First-principles data

crystal & space group & theory & remark & result \\
\hline
Ta₂MoSi₂ & P4/mbm, no. 127 & r²SCAN & - & heat of formation -0.52 eV atom⁻¹ \\
Li₂CaAg₂Sb₂ & R3̄m, no. 166 & WC & doubtful: it includes the strain energy of another functional's geometry & heat of formation -0.55 eV atom⁻¹ \\
Gd2CN2O2 & P-3m1 & TASK & - & largest local spin magnetic moment μ_spin 6.747 Bohr magnetons \\
Fe3CoPdNi & P3m1 & PET-OMat-S (machine-learned potential) & - & lowest optical-branch frequency at the BZ center (negative for an imaginary mode) 117.1 1/cm \\